Computed values

Compound & Space group & System & Functional & Remark & Result \\
\hline
cubic YbHg(110) & Pm-3m & 10.4 Å film & r2SCAN meta-GGA & - & average nearest-neighbor distance 3.160 Å; film thickness (nucleus to nucleus) 7.863 Å; shortest interatomic distance 3.148 Å \\
rhombohedral Sc2Zr3Zn2 & R3m & substitutional magnesium impurity at the zinc site (next to 4 Sc, 3 Zn and 4 Zr), 1 in 8 & optB88-vdW & doubtful: the average over energy may be far from the value at the Fermi level itself, and can even change the other way & density of electronic states g(E) within roughly 0.4 eV on either side of the Fermi level 0.811 states/eV per atom \\
orthorhombic Ti3NbSi2 & Fmm2 & - & vdW-DF-cx & - & density of electronic states g(E) within roughly 0.4 eV on either side of the Fermi level 0.613 states/eV per atom \\
monoclinic PdAu2Sn2Sb2(010) & C2/m & 10.6 Å film & r²SCAN+SOC & - & E_vac − EF 4.59 eV \\
Heusler NbNi2Sn(110) & - & 8.7 Å film & r2SCAN meta-GGA & - & surface energy per unit area 1.43 J/m² \\
HfTiSe3Te & P21/m & Sb substituting for Ti, 1 in 4 & r²SCAN+D3(BJ) & - & lattice parameter along the a axis 6.544 Å; b-axis length 3.762 Å; length of lattice vector c 12.55 Å; ⟨d⟩ from the doped site to its 6 NNs 2.726 Å; relative change in mean atomic volume 3.308 % \\
orthorhombic Sn3Si6C(010) & Imm2 & 5.9 Å film & r2SCAN meta-GGA & - & calculated VBM–CBM gap 0.00 eV \\
alpha-CsReO4(001) & I4_1/amd & 7.3 Å film & TPSS & - & calculated lowest direct bandgap 4.492 eV \\
D022 NbAl3 & I4/mmm & Ta substituting for Al (site 2 of 2), 1 in 27 & DFT (PBEsol) & - & density of electronic states g(E) within roughly 0.4 eV on either side of the Fermi level 0.291 states/eV per atom \\
trigonal MgZnS2 & P3m1 & - & PET-OMat-S (machine-learned potential) & - & volume 21.7 Å^3/atom \\
monoclinic SrYCuSe3 & P2_1/m & - & DFT (PBEsol) & - & volume 24.4 Å^3/atom \\
HfTe5 & - & 2D sheet & HSE06 hybrid DFT & doubtful & E_vac − E_VBM 5.12 eV \\
monoclinic PbAt2 & C2/m & substitutional bromine impurity at the astatine site, 1 in 24 & PET-MAD-S 1.6 (machine-learned potential) & doubtful: it includes the strain energy of another functional's geometry & substitution energy E_sub -0.58 eV \\
monoclinic Pb8Se3Te4S & Pm & - & DFT-LDA & doubtful: it includes the strain energy of another functional's geometry & alloy formation enthalpy from the P2/m parent compounds Pb8Se3Te5 and Pb8Se3S5 17.79 meV per atom \\
monoclinic MgTiTa2O8 & C2 & substitutional bismuth impurity at the titanium site, 1 in 4 & r2SCAN meta-GGA & - & lattice parameter along the a axis 6.755 Å; b-axis length 10.65 Å; length of lattice vector c 4.908 Å; ⟨d⟩ from the doped site to its 4 NNs 2.155 Å; relative change in mean atomic volume 3.218 % \\
cubic Ba2CuPoO6 & Fm-3m & - & MS-B86bl & - & density of electronic states g(E) within roughly 0.4 eV on either side of the Fermi level 0.247 states/eV per atom \\